Computed values

crystal  symmetry  system  functional  remark  result
cubic O1 Sc6 Y2  Fm-3m, #225  Ti_Y, sublattice concentration 1/8  MS-PBEl  -  density of states within about 0.4 eV of the Fermi level 1.454 states/eV per atom
tetragonal Co2 Ge2 Pd1 Pt1  P4mm, #99  -  EV93  -  density of states within about 0.4 eV of the Fermi level 0.884 states/eV per atom; spin polarisation near the Fermi level -57.77 %; largest spin moment on one atom 0.696 μB
tetragonal Au5 Bi1 Mg1  P4/mmm, #123  -  DFT (r2SCAN)  -  density of states within about 0.4 eV of the Fermi level 0.348 states/eV per atom
hexagonal N1 Sc1 Sn1 Ti1  P6_3mc, #186  neutral v_Ti, periodic cell with 32 atoms  OFR2  -  density of states within about 0.4 eV of the Fermi level 0.428 states/eV per atom
rhombohedral B1 Mg2 Ni3  R-3m, #166  neutral Ni_Mg, periodic cell with 24 atoms  DFT (r2SCAN)  -  density of states within about 0.4 eV of the Fermi level 0.559 states/eV per atom
rhombohedral Ga5 N3 P2  R3m, #160  neutral v_Ga (site 2 of 5), periodic cell with 30 atoms  hybrid DFT (HSE06)  -  density of states within about 0.4 eV of the Fermi level 0.235 states/eV per atom
orthorhombic Ca5 Cu2 In1  Fmmm, #69  Mg_In, sublattice concentration 1/4  DFT (r2SCAN)  -  density of states within about 0.4 eV of the Fermi level 0.637 states/eV per atom
trigonal Nb1 S3 Se1 Sn1  P3m1, #156  As_S (site 6 of 6), sublattice concentration 1/18  HISS  -  density of states within about 0.4 eV of the Fermi level 0.275 states/eV per atom
trigonal As2 C3 Hf8 N3  P-3m1, #164  O_N (site 1 of 2), 16.7% O doping  DFT-PBEsol  -  density of states within about 0.4 eV of the Fermi level 0.251 states/eV per atom
FeCoSi  Pnma  Ga substituting for Si, 25% Ga  DFT (r2SCAN)  -  density of states within about 0.4 eV of the Fermi level 0.651 states/eV per atom; spin polarisation near the Fermi level -45.93 %; net spin moment of the cell 12.8 μB; largest spin moment on one atom 2.658 μB
monoclinic Ag3 F7 Fe1  Cm, #8  Pd_Ag (7-fold site), sublattice concentration 1/9  DFT (r2SCAN)  -  density of states within about 0.4 eV of the Fermi level 0.298 states/eV per atom; spin polarisation near the Fermi level 49.21 %; net spin moment of the cell 11 μB; largest spin moment on one atom 4.108 μB
orthorhombic Mn1 O8 Sb1 Sn2  Cmmm, #65  Bi_Sn, sublattice concentration 1/4  PBEsol+SOC  -  density of states within about 0.4 eV of the Fermi level 0.145 states/eV per atom; net spin moment of the cell 6.994 μB; largest spin moment on one atom 3.519 μB; largest orbital moment on one atom, in size 0.025 μB
hexagonal In3 Ir2 Ti3  P-62m, #189  -  hybrid DFT (HSE06)  -  density of states within about 0.4 eV of the Fermi level 0.235 states/eV per atom
tetragonal Fe3 O4  I4_1/amd, #141  Re_Fe (6-fold site), sublattice concentration 1/12  r²SCAN+rVV10  doubtful  density of states within about 0.4 eV of the Fermi level 0.476 states/eV per atom; spin polarisation near the Fermi level -99.98 %; net spin moment of the cell 47 μB; largest spin moment on one atom 3.903 μB
hexagonal Mg15 Y1  P-6m2, #187  Zn_Mg (site 5 of 5), sublattice concentration 1/30  r²SCAN+SOC  -  density of states within about 0.4 eV of the Fermi level 0.443 states/eV per atom
tetragonal Al1 Mg1 Pt6  P4/mmm, #123  neutral v_Pt (next to 4 Al and 8 Pt), periodic cell with 32 atoms  rev-vdW-DF2  -  density of states within about 0.4 eV of the Fermi level 0.695 states/eV per atom
tetragonal Co1 Ir1 Zn1  I4mm, #107  -  hybrid DFT (HSE06)  doubtful: the cells may be in different spin or electronic states, so their differences needn't come from the stated change  density of states within about 0.4 eV of the Fermi level 0.422 states/eV per atom; spin polarisation near the Fermi level 4.12 %; largest spin moment on one atom 2.072 μB
monoclinic Ir1 Sn4  C2/m, #12  neutral H_i, periodic cell with 30 atoms  vdW-DF-cx  -  density of states within about 0.4 eV of the Fermi level 0.366 states/eV per atom
monoclinic Co1 Pt3 Si4 Ti4  Pm, #6  -  r²SCAN+SOC  -  density of states within about 0.4 eV of the Fermi level 0.535 states/eV per atom
tetragonal Al4 Ni2 Pt1 Ru1  P4/mmm, #123  Au_Ni (site 1 of 2), sublattice concentration 1/8  DFT-PBEsol  -  density of states within about 0.4 eV of the Fermi level 0.391 states/eV per atom
monoclinic Ni2 Te3 Ti1  P2_1/m, #11  Zr_Ti, sublattice concentration 1/4  r²SCAN+rVV10+SOC  -  density of states within about 0.4 eV of the Fermi level 0.758 states/eV per atom
cubic Laves phase ScCo2  -  -  PBEsol+SOC  -  density of states within about 0.4 eV of the Fermi level 1.237 states/eV per atom; largest spin moment on one atom 1.042 μB; largest orbital moment on one atom, in size 0.070 μB
trigonal Mo2 Nb2 S3 Se5  P3m1, #156  Te_Se (site 2 of 5), sublattice concentration 1/15  r²SCAN+SOC  -  density of states within about 0.4 eV of the Fermi level 0.416 states/eV per atom
tetragonal Ag1 Au2 Mg2  P4/mbm, #127  Li_Ag, sublattice concentration 1/8  DFT (r2SCAN)  -  density of states within about 0.4 eV of the Fermi level 0.294 states/eV per atom
tetragonal Al1 Pt6 Ta1  P4/mmm, #123  neutral v_Al, periodic cell with 32 atoms  hybrid DFT (HSE06)  -  density of states within about 0.4 eV of the Fermi level 0.341 states/eV per atom
hexagonal Mo3 S6 Se2 Ta1  P-6m2, #187  neutral v_Se, periodic cell with 48 atoms  GFN1-xTB (tight binding)  doubtful: it relaxed to a cell whose proportions differ from the given one's by over 8%  density of states within about 0.4 eV of the Fermi level 0.260 states/eV per atom
trigonal Al2 C2 Cr1 Ta3  P3m1, #156  neutral v_Cr, periodic cell with 32 atoms  DFT (r2SCAN)  -  density of states within about 0.4 eV of the Fermi level 0.358 states/eV per atom
MgMn2Pd5  I4/mmm  neutral Mg vacancy, 32-atom cell  DFT (r2SCAN)  -  density of states within about 0.4 eV of the Fermi level 0.363 states/eV per atom; net spin moment of the cell 0.000 μB; largest spin moment on one atom 4.208 μB
orthorhombic Ga2 Si1 Ta5  Fmmm, #69  -  BEEF-vdW  -  density of states within about 0.4 eV of the Fermi level 0.422 states/eV per atom
Ca8PdAu5  I-4  neutral N interstitial, 28-atom cell  DFT-PBEsol  -  density of states within about 0.4 eV of the Fermi level 0.517 states/eV per atom
orthorhombic N6 Nb1 Ti3 Zr2  Pmm2, #25  neutral v_Zr (site 2 of 2), periodic cell with 48 atoms  HSE03  -  density of states within about 0.4 eV of the Fermi level 0.333 states/eV per atom
tetragonal Ba1 Ca1 Sb1  P4/nmm, #129  neutral v_Sb, periodic cell with 24 atoms  DFT-PBEsol  -  density of states within about 0.4 eV of the Fermi level 1.193 states/eV per atom